First-principles data

Pt (No. 225), foreign Fe atom on the (111) crystal face, Fe_ad bound to the close-packed B-step with a triangular microfacet, one adatom per 8.3 Å step length, non-reconstructed (332) vicinal slab, 12.8 Å terraces by DFT-PBEsol → Fe site moment, m(Fe) 3.3 Bohr magnetons
hydroxylated m-ZrO2(-111) slab with 4.5 bridge-bonded OH per nm² of surface, surface O atom (bonded to 3 Zr, and to Zr of the adsorbate; 0.8 Å below the adsorbate-free surface's top heavy atom) beside the adsorbed product of the step O-Zr(C5H5)(NMe2)2* + O3 → O-Zr(C5H5)(NMe2)(NMeCH2-OOOH)* (earlier: ZrCp(NMe2)3 binds at O-H and loses NMe2 as HNMe2), adsorbed at a surface density of 0.75 × 10¹⁴ per cm² by HSE06 ΔSCF on r2SCAN+rVV10 geometries (remark: its lab check passed, but had no case like this; the product may have lower forms) → EB(O 1s) (adsorbate-free surface E_vac = 0, calibrated to one experimental line) 534.60 eV, O 1s CLS relative to the substrate component -0.04 eV